{"compound": "V2MoO8", "system": "free-standing 2D crystal", "method": "DFT (r2SCAN)", "remark": "doubtful", "average distance from V to the nearest atom [Å]": 1.562}
{"compound": "MoTa2VO8", "space_group": "Cm, #8", "method": "DFT-PBE", "average distance from V to the nearest atom [Å]": 1.897, "average distance from Ta to the nearest atom [Å]": 1.896}
{"compound": "MoV3O8", "space_group": "Cm, #8", "method": "DFT-PBE", "average distance from V to the nearest atom [Å]": 1.792}